Simulation summary

Cl on O's site in amorphous In-Ga-Zn oxide (In:Ga:Zn = 1:1:4) / HSE06 (relaxed in HSE06) (remark: a learned potential made the glass; not checked against measurements; the sites that gave a value needn't be typical) / site-to-site spread (1σ) in the reaction energy of filling V_O from ½Cl2 (empty q = 0, filled q = +1, E_F at the CBM) 0.12 eV / site-to-site spread (1σ) in the reaction energy of filling V_O from ½Cl2 (empty q = +2, filled q = +1, E_F at the CBM) 0.28 eV
F_O defect in a-In-Ga-Zn-O with a cation ratio of In:Ga:Zn = 10:1:1 / DD-PBE0 (remark: a learned potential made the glass; not checked against measurements; the sites that gave a value needn't be typical) / site-to-site spread (1σ) in the reaction energy of filling V_O from ½F2 (empty q = 0, filled q = +1, E_F at the CBM) 0.49 eV
Cl-for-O substitution in amorphous In-Zn oxide with 1 In to every 1 Zn / hybrid DFT (HSE06) (remark: a learned potential made the glass; not checked against measurements; the sites that gave a value needn't be typical) / site-to-site spread (1σ) in the reaction energy of filling V_O from ½Cl2 (empty q = 0, filled q = +1, E_F at the CBM) 0.45 eV / site-to-site spread (1σ) in the reaction energy of filling V_O from ½Cl2 (empty q = +2, filled q = +1, E_F at the CBM) 0.57 eV
N_O defect in a-In-Ga-Zn-O with a cation ratio of In:Ga:Zn = 3:1:2 / hybrid DFT (HSE06) (remark: a learned potential made the glass; not checked against measurements, and a related check on crystals missed; the sites that gave a value needn't be typical) / site-to-site spread (1σ) in the reaction energy of filling V_O from ½N2 (empty q = 0, filled q = -1, E_F at the CBM) 0.35 eV / site-to-site spread (1σ) in the reaction energy of filling V_O from ½N2 (empty q = +2, filled q = -1, E_F at the CBM) 0.97 eV
N_O defect in a-In-Ga-Zn-O with a cation ratio of In:Ga:Zn = 2:1:1 / HSE06 (relaxed in HSE06) (remark: a learned potential made the glass; not checked against measurements, and a related check on crystals missed) / site-to-site spread (1σ) in the reaction energy of filling V_O from ½N2 (empty q = 0, filled q = -1, E_F at the CBM) 0.55 eV / site-to-site spread (1σ) in the reaction energy of filling V_O from ½N2 (empty q = +2, filled q = -1, E_F at the CBM) 0.64 eV